Computed values

amorphous InGaZnO4 (cooled at 3 K/ps), Zn atom (neighbours O at 1.96, 2.00, 2.06 and 2.22 Å; H at 1.74 Å; nearest metal In at 2.86 Å; 1.74 Å from the defect) at an O vacancy with one H 2.4 Å away (charge -1; as H on metal; the missing O was bonded to 2 Ga and 1 Zn; the metals nearest to the vacant site are Zn at 1.4 Å, Ga at 1.4 Å, Ga at 2.0 Å, Zn at 3.4 Å and Zn at 3.7 Å) | HSE06 on r²SCAN geometries (remark: such values missed their lab check; a learned potential made the glass; it may ionize in a larger cell; metals trap two of the electrons, and in HSE06 such forms are almost never as stable as charge +1) | ⁶⁷Zn quadrupolar coupling constant C_Q 32.8 MHz | ηQ 0.15
amorphous multicomponent oxide with In, Ga and Zn cations in a mole ratio of 5:1:3, hydroxyl's O at interstitial H (charge -1; with two electrons trapped on metals) | LAK ΔSCF on r²SCAN geometries (remark: a learned potential made the glass; without the cell's charged background, about 0.2 eV higher per unit of positive charge; most sites may ionize in a larger cell; some sites aren't minima in HSE06; most sites include a lasting rearrangement of the glass; most sites are probably less stable than at charge +1) | average O 1s binding energy shift of 26 sites with respect to the O average in the defect-free film 1.25 eV | lowest O 1s core-level shift among 26 sites, relative to the mean O 1s binding energy of the defect-free film 0.35 eV | O 1s binding energy minus its mean over O atoms in the defect-free film, highest of 26 sites 2.14 eV | average O 1s binding energy of the 10 sites bonded to 2 In and 1 Zn minus the average for O in the defect-free film 1.19 eV | O 1s XPS binding-energy shift from the element's average in the defect-free film (mean over the 4 sites 3-fold coordinated by In) 1.18 eV
pristine Ru(0001), band of the Si-C stretch of CH3 bonded to Si (one mode per cell) at the reacting site before the step Cl* + SiMe3* → SiMe3Cl (earlier: SiMe3Cl dissociates at its bond to Cl), cell covering 1.0 square nanometres | rev-vdW-DF2 (remark: such values missed their lab check in r2SCAN+rVV10) | band position (harmonic approximation) 649 1/cm
Br in place of one Ti atom 4.2 Å below the TiN(100) surface | BEEF-vdW on rescaled rev-vdW-DF2 geometries (remark: the same calculation in rev-vdW-DF2 missed its lab check on pure metals) | Br-for-Ti substitutional energy with μ(Br) = E(HBr, gas) − ½E(H2, gas) and μ(Ti) = E(solid Ti) per atom 9.73 eV
HfO2 layer on the (001) surface of silicon, O atom (bonded to 1 B at 1.33 Å and 1 Si at 1.66 Å with an angle of 145°; bonded to the added B; 0.3 Å into the Si from the interface) at a Si dangling bond (backed by two Si and one O) with B in place of the Si (charge 0; 1.1 Å into the Si from the interface) in a stack | HSE06 ΔSCF (remark: atoms' shifts narrowly missed their lab check; one small model of the interface) | O 1s core-level shift relative to the same atom in the defect-free structure 0.48 eV
pristine Mo(110), band of the symmetric stretch of H bonded to B and Mo (mixed with the antisymmetric Mo-B stretch of B bonded to four Mo; antisymmetric stretch of H bonded to B and Mo; the 3rd highest in wavenumber of 3 such; one mode per cell) at the reacting site after the step BH3 → BH2* + H*, cell covering 1.1 square nanometres | rev-vdW-DF2 (remark: such values missed their lab check in r2SCAN+rVV10; the product may have lower forms) | band position (harmonic approximation) 648 1/cm
O3≡Si• dangling bond near the SiO2/Si0.5Ge0.5(001) interface, with the Si0.5Ge0.5 pseudomorphically strained to Si, 3.6 Å into the amorphous SiO2 from interface 2, total charge 0, reaction: Si• + NH3 → Si-NH2 + H | r²SCAN+rVV10 (remark: one path at one site in one model; the bonds that change differ from those named; an end point may not be fully relaxed; more than one step, with one saddle converged; the products have a lower arrangement; not checked against measurements) | reverse activation energy 0.10 eV
peracetic acid (PAA) oxidation of the Si–Si bond of the Si model cluster Si(OH)3–SiH(SiH3)2 in aqueous solution, reactants plus 3 explicit H2O, etchant conc. 1 M, multistep oxidative route | ωB97M-V/SMD//B3LYP-D4 (remark: this method missed its lab check) | Gibbs free energy of the reactant complex relative to the separated reactants at 25 °C 11.5 kJ/mol | ΔG_TS1 referenced to the separate reactants (Si–O bond making and H transfer, T = 25 °C) 65.7 kJ/mol | Gibbs free energy at 25 °C of adduct intermediate Int1 referenced to the infinitely separated reactants 60.6 kJ/mol | Gibbs energy ΔG of the 2nd intermediate (addition complex) relative to the infinitely separated reactants at 25 °C 43.0 kJ/mol | ΔG of TS3 relative to separated reactants (Si–O formation, Si–Si and O–O scission, H transfer, 25 °C) 68.3 kJ/mol | G_rel of the product complex (25 °C, reference: infinitely separated reactants) -517.9 kJ/mol
La/Sc co-doped CaTiO3 perovskite (4 La replacing Ca and 4 Sc replacing Ti per 8 f.u.), space group P1, single quasi-random configuration, relaxed stress-free cell | HSE06 on r²SCAN+rVV10 geometries (remark: not checked against measurements) | calculated band-gap energy 4.09 eV
ScAl (Pm-3m), free-standing 2.87 nm thick (100) film, 17 atomic layers, both faces Al-terminated | PBEsol on rescaled r²SCAN geometries | N(EF) 0.406 states/(eV atom)
Zr at the Σ27 (115) symmetric tilt grain boundary (tilt axis [1-10]) in fcc Cu, A = 1.00 nm² per solute | RPBE (remark: the same calculation in r2SCAN missed its lab check) | segregation energy at the most stable site, relative to a substitutional site in bulk Cu (negative = favorable segregation) -0.73 eV
N_O defect near the interface between amorphous Al2O3 and the amorphous InGa3Zn2O8 beneath it, 0.7 Å into the amorphous Al2O3 from interface 1, at a site bonded to 3 Al, Fermi level at the VBM of amorphous InGa3Zn2O8, against N2 molecules and O2 molecules | HSE06 hybrid DFT (remark: one site in one model; a lower electronic state wasn't relaxed; includes a wider rearrangement of the stack; its depth differs with its charge; not checked against measurements) | defect formation energy in charge state +3 1.45 eV
rock-salt MgO, boron-on-magnesium substitution, charge +1, C3v symmetry, local vibrational mode: the 2nd highest of 3, mostly of atoms other than the defect's B | HSE06 at r²SCAN's lattice (remark: its lab check passed, but had no case like this) | harmonic wavenumber ν̃ 877 1/cm
Nb4 cluster on freestanding monolayer MoS2 with one in 16 top S atoms missing, most stable cluster geometry obtained, surface reaction not included | rev-vdW-DF2 (remark: the same calculation in r2SCAN+rVV10 missed its lab check; rests on an intact structure that is metastable against reacting with the surface; the flat form isn't level) | energy per atom above the bulk-metal reference 1.86 eV
hydroxylated α-cristobalite SiO2(101) (single silanols, 4.9 OH/nm²), band of the O-H stretch of OH bonded to Si (one mode per cell) at the reacting site after the step O-SiMe3* + AlCl3 → O-AlCl2* + SiMe3Cl (earlier: SiMe3(NMe2) binds at O-H and loses NMe2 as HNMe2), cell covering 1.6 square nanometres | rev-vdW-DF2 (remark: not checked against measurements; the product may have lower forms) | IR intensity per cell with the field normal to the surface 7.4 km/mol
B–O bond cleavage in B(OH)F-OSi(OH)3 (a borosilicate glass cluster model) by H2PO4⁻ in aqueous solution, 3 extra explicit H2O, [etchant] = 1 M, associative pathway | r²SCAN-D4/SMD//B3LYP-D4 (remark: this method missed its lab check; the change with temperature is unreliable) | base-10 logarithm of the per-bond Eyring rate in s⁻¹ at 80 °C and an etchant concentration of 1 mol L⁻¹ 7.2 | base-10 logarithm of the per-bond Eyring rate in s⁻¹ at 160 °C and an etchant concentration of 1 mol L⁻¹ 8.3
O vacancy with 2 N in place of 2 O beside it near the interface of Al2SiO5 on GaN(0001), interface 1 between GaN (Ga face, (0001)) and amorphous Al2SiO5, 0.8 Å into the Al2SiO5 | r2SCAN meta-GGA (remark: one site in one model; a metastable level in HSE06; involves a charge at which two N have bonded as N2 or its anion; the defect moves or rebonds away from this site; includes a wider rearrangement of the stack; an unsure charge correction; its depth differs with its charge; the same calculation in HSE06 missed its lab check) | (+2/+1) charge transition level above the VBM of GaN 1.64 eV
Pca2₁ Hf0.25Zr0.75O2 with 6.25% Ga on cation sites, compensated by vacancies on 1.56% of O sites, zero stress, one Zr23Hf7Ga2O63 special quasirandom structure (SQS) | HSE06 hybrid DFT (remark: not checked against measurements) | a 5.261 Å | lattice parameter b 5.040 Å | c-axis length 5.073 Å
bare CoSi2(111), ending in a Si-Co-Si trilayer, ordered monolayer of the phosphonic acid C18H39O3P (R-PO(OH)2 → RPO3H* + ½ H2, R = octadecyl), 4.1 molecules per nm², 2 per cell | optB88-vdW on rev-vdW-DF2 geometries (remark: not checked against measurements; noisy by about 0.05 eV) | work function of the bare surface 5.32 eV
hydroxylated α-Al2O3(0001) (15.3 bridging OH nm⁻²), reaction O-Ta(NtBu)(NEt2)2* + H2O → O-Ta(NtBu)(NEt2)(OH)* + HNEt2 (co-reactant's ligand exchange; following O-H* + Ta(NtBu)(NEt2)3 → O-Ta(NtBu)(NEt2)2* + HNEt2; the grafted Ta is bonded to one O and two OH of the surface), calculated in a cell of 1.37 square nanometers | rev-vdW-DF2//r²SCAN+rVV10 (remark: not checked against measurements; includes a rearrangement of the surface) | reactant adsorption energy (negative if bound) -0.72 eV
Si2N2O (Cmc21, orthorhombic), boron–boron defect pair (B_{Si}–B_{Si}), charge -1, spin 1/2, about C1 symmetry, nucleus: O with 1 B at 1.47 Å and 1 Si at 1.61 Å, 2.51 Å from the atom with the most spin | r²SCAN on HSE06 geometries (remark: in a test radical the isotropic part was over 25% off the all-electron value) | a_iso(¹⁷O) -5.07 MHz | axial component of the ¹⁷O hyperfine tensor, (A∥ − A_iso)/2 -5.73 MHz
GaN(0001) surface with hydrogen adatoms, neutral As atom on N's site, 3/4 ML H, 1.05 nm² supercell | ωB97M-V//r²SCAN+rVV10 (remark: r2SCAN+rVV10 missed its lab check; includes a rearrangement of the surface) | segregation energy from layer 6 to layer 4, negative if favorable -0.34 eV
Ge–Si bond oxidation in GeHF2-SiH3 (SiGe cluster model) by aqueous H2O2, reactants plus 3 explicit H2O, etchant conc. 1 M, multistep oxidative route | ωB97M-V/SMD//B3LYP-D4 (remark: this method missed its lab check) | electronic energy of the third transition state relative to the separated reactants (Ge-O forms, O-O breaks and 2 H transfers) 28.1 kJ/mol
Al(CH3)2 on Al/Ir-terminated IrAl(110) in the presence of preadsorbed iridium (15.6 × 10¹⁴ atoms/cm²), 1.02 nm² of surface per periodic cell | rev-vdW-DF2 (remark: this method missed its lab check on clean surfaces; an adsorbed state may be short-lived) | formation energy (reference species: Al(s), CH4(g), H2(g)) -1.02 eV | adsorption energy difference from the bare surface (positive if weaker) -0.54 eV